Computed values

With HSE06, we obtain for orthorhombic AlTiHf2C4 in Pmmm, #47 an energy of formation of -0.50 eV/atom.

Calculations on Ba2ZnO2BrCl in Cm with HSE06 yield a volume of 24.5 Å³/atom.

With PBEsol, we obtain for Zn4PbGeO8 in F-43m a bulk modulus of 161 GPa.

With LDA, we obtain for tetragonal NaScBa2O4 in P4/mmm, #123 a lowest optical phonon at the zone centre (negative if imaginary) of 72.00 cm⁻¹.

With r²SCAN+rVV10, we obtain for SrNiAuZn in R3m a density of states within about 0.2 eV of the Fermi level of 0.422 states/eV per atom and a mean Fermi velocity of 5.742 10⁵ m/s.

With HSE06, we obtain for monoclinic MgBaB2O5 in C2, #5 (biaxial ε∥ = -0.5%, (100) plane) a theoretical smallest direct gap of 6.446 eV, an energy relative to the unstrained cell of 0.229 meV/atom and a mean in-plane stress, positive in tension of -0.553 GPa.

With HSE06, we obtain for triclinic In3AlP2AsSb in P1, #1 (ε_[010] = +1%, uniaxial) a volume of 27.1 Å³/atom.

Calculations on orthorhombic TaC in Cmcm, #63 with HSE06 yield a lowest optical phonon at the zone centre (negative if imaginary) of 149.1 cm⁻¹.

With r²SCAN, we obtain for tetragonal AgCoMg2 in P4/mmm, #123 (in the Mg2PtAg lattice) a net moment of 0.43 μB/atom.

With HSE06, we obtain for hexagonal RuWSi2 in P-6m2, #187 a density of states within about 0.2 eV of the Fermi level of 0.268 states/eV per atom and a mean Fermi velocity of 5.645 10⁵ m/s.

Calculations on rhombohedral Zn2SSe in R3m, #160 with PBEsol yield a volume of 20.8 Å³/atom.

Calculations on trigonal CuCo2Nb3 in P-3m1, #164 with PET-OMat-S (machine-learned potential) yield a volume of 14.6 Å³/atom.